Computed values

r2SCAN+rVV10 run on TlNO2 [P3121, #152] finished: crystal density = 6.60 g/cm³, signed distance to the hull of all other phases (positive above) = 151 meV/atom, cohesive energy per atom = 3.69 eV/atom; vs measured: TlNO2 (CsCl type, Pm-3m): density 5.7 g/cm³ (single crystal, displacement in xylene)
DFT-PBE run on BaCrSe2 [Cmcm] finished: crystal density = 5.02 g/cm³, signed distance to the hull of all other phases (positive above) = 64 meV/atom, cohesive energy per atom = 4.01 eV/atom
r2SCAN+U run on Cr7V3O16 [P1, #1] finished: crystal density = 4.97 g/cm³, signed distance to the hull of all other phases (positive above) = 38 meV/atom
DFT-PBE run on Sc2MgSi2 [P4/mbm, #127] finished: crystal density = 3.03 g/cm³, signed distance to the hull of all other phases (positive above) = -1 meV/atom, cohesive energy per atom = 4.44 eV/atom, N(E_F) = 0.36 per eV per atom